Ru(dmbd)(CO)3 adsorbed on Al/Ru-terminated RuAl(110) (dmbd: 2,3-dimethylbutadiene) was studied in detailed balance with unit sticking on rev-vdW-DF2 (remark: this method missed its lab check on binding energies; some starts fell apart, so it may be short-lived), where its log10(k<sub>des</sub>/s⁻¹) at 200 °C equals -12.3, its log10(k<sub>des</sub>/s⁻¹) at 300 °C equals -6.6 and its log10(k<sub>des</sub>/s⁻¹) at 400 °C equals -2.6.
Al(C2H5)2Cp adsorbed on Al-terminated NiAl(100) was studied in detailed balance with unit sticking on r2SCAN+rVV10//rev-vdW-DF2 (remark: the same calculation in rev-vdW-DF2 missed its lab check on binding energies; an adsorbate's ring lies on the surface, and has nearly left its metal), where its log10(k<sub>des</sub>/s⁻¹) at 200 °C equals -12.5, its log10(k<sub>des</sub>/s⁻¹) at 300 °C equals -6.8 and its log10(k<sub>des</sub>/s⁻¹) at 400 °C equals -2.8.
N(CH<sub>3</sub>)<sub>3</sub>/Ni<sub>2</sub>Al<sub>3</sub>(10-11) (Al-terminated) was studied in detailed balance with unit sticking on r2SCAN+rVV10//rev-vdW-DF2 (remark: the same calculation in rev-vdW-DF2 missed its lab check on binding energies), where its log10(k<sub>des</sub>/s⁻¹) at 200 °C equals 5.1, its log10(k<sub>des</sub>/s⁻¹) at 300 °C equals 7.1 and its log10(k<sub>des</sub>/s⁻¹) at 400 °C equals 8.5.
MoOI3 adsorbed on Si-terminated Mo5Si3(110) was studied in detailed balance with unit sticking on rev-vdW-DF2 (remark: this method missed its lab check on binding energies), where its log10(k<sub>des</sub>/s⁻¹) at 200 °C equals -23.2, its log10(k<sub>des</sub>/s⁻¹) at 300 °C equals -15.7 and its log10(k<sub>des</sub>/s⁻¹) at 400 °C equals -10.4.